Calculations on Se-site Bi in free-standing 2H-WSe2 single layer with hybrid DFT (HSE06) (remark: such values missed their lab check) yield a (+/0) defect level above the top of the valence band of -0.09 eV, a (+/0) defect level below the bottom of the conduction band of 2.16 eV, a vacuum-referenced (+1/0) charge transition level of -5.56 eV, a (0/-) defect level above the top of the valence band of 0.79 eV, a (0/-) defect level below the bottom of the conduction band of 1.28 eV and a vacuum-referenced (0/-1) charge transition level of -4.68 eV.